DFT results

Ru2CoCu4Al (R3m), Sn substituting for Al, 1 in 4 / r2SCAN+rVV10 / density of states within about 0.4 eV of the Fermi level: 0.529 states/eV per atom / spin polarisation near the Fermi level: -6.41 % / net spin moment of the cell: 13.77 μB / largest spin moment on one atom: 2.133 μB
AsIn4N2Sb (Pmm2), Te substitutional on As, 1/4 substitution / rMS-RPBEl / density of states within about 0.4 eV of the Fermi level: 0.239 states/eV per atom